Computed values

gaseous Mo(NtBu)2(NH2), name: amidobis(tert-butylimido)molybdenum
functional: r2SCAN-D4//ωB97X-D3(BJ)
remark: not checked against measurements
vertical ionization energy: 6.94 eV
adiabatic ionisation potential (AIP): 6.49 eV
E(neutral) − E(anion) with both at the neutral equilibrium geometry: 0.71 eV
adiabatic electron affinity E$_{ea}$: 0.95 eV
first VDE of the corresponding monoanion: 0.92 eV

decomposition of surface-bound MoOCl$_2$ to surface-bound MoOCl and chlorine adatom on Mo(321)
functional: harmonic transition-state theory on r2SCAN+rVV10//rev-vdW-DF2
remark: the same calculation in rev-vdW-DF2 missed its lab check on barriers; no saddle, as the path falls straight to the products
log10 k$_{fwd}$ (s⁻¹) at 200 °C: 13.0
log10 k$_{fwd}$ (s⁻¹) at 300 °C: 12.9
log10 k$_{fwd}$ (s⁻¹) at 400 °C: 12.9
lg(k$_{rev}$/s⁻¹) at 300 °C, site-normalised, unit coverages: 6.5

SiBrI* → SiBr* + I* on the Si-terminated tetragonal WSi$_2$(112) surface
functional: rev-vdW-DF2
remark: not checked against measurements
reaction energy E$_{rxn}$, non-interacting separate adsorbates: -0.29 eV

isolated Sc⁰–Tl⁰ atom pair, lowest electronic state found, classical scattering by the repulsive part of the potential, by centre-of-mass energy
functional: scalar-relativistic MP2
remark: not checked against measurements; less sure, as one determinant describes the pair poorly
diffusion cross-section Q⁽¹⁾ at E = 100 eV: 4.87 Å²

a-InGaZnO$_4$ (low density, 5.24 g/cc), O atom (bonded to 1 In, 1 Ga and 1 Zn; 3.87 Å from the defect) at interstitial H (charge +1; as a hydroxyl; nearest metals Ga at 2.3 Å, Zn at 2.5 Å, In at 2.6 Å, Ga at 2.8 Å and Zn at 3.4 Å)
functional: LAK on r2SCAN geometries
remark: such values missed their lab check; a learned potential made the glass; includes a lasting rearrangement of the glass
¹⁷O quadrupole coupling C_Q (eQV_zz/h): 4.67 MHz

bare Cu(111), reaction RuO4 → RuO3* + O* at a full inhibitor layer of 1-hexyne (bound by BuCCH → C6H9* + ½ H2; 6.1 per nm²), 1.48 nm² cell, gas at 10 Pa
functional: transition-state theory on r2SCAN+rVV10
remark: not checked against measurements; each molecule is taken to wait as the bound ion; from a constrained structure, not a true saddle; the adsorbed precursor is ionized, so this holds only at about one per cell; the inhibitors move aside, over an unknown barrier; the rate leaves out the wait in a deeper state, so may be far too fast; the top may be a constrained point on the way into the layer; with estimated vibrations
base-10 logarithm of the per-site net rate in s⁻¹ at 150 °C, assuming no competing reactions: -1.0
base-10 logarithm of the per-site net rate in s⁻¹ at 250 °C, assuming no competing reactions: -0.2
base-10 logarithm of the per-site net rate in s⁻¹ at 350 °C, assuming no competing reactions: 0.0

Ni$_2$Si (111) (Pnma), outer planes as cut: Ni/Si/Si/Ni2 at depths of 0.0/0.6/0.8/1.0 Å, axes: 5.0 × 3.7 × 7.0 Å
functional: RPBE//rev-vdW-DF2
remark: not checked against measurements
electron work function: 4.53 eV
experiment: Ni2Si (Pnma): work function = 4.9 eV

gaseous tin tetraiodide (SnI4), Sn atom (bonded to 4 I), isolated molecule
functional: r2SCAN ΔSCF on r2SCAN+rVV10 geometries
core-level Sn 3d5/2 binding-energy shift (relative to Sn bonded to 4 C in gaseous SnMe4): 2.60 eV
initial-state part of the Sn 3d5/2 shift (relative to Sn bonded to 4 C in gaseous SnMe4): 3.26 eV
final-state (screening) part of the Sn 3d5/2 shift (relative to Sn bonded to 4 C in gaseous SnMe4): -0.66 eV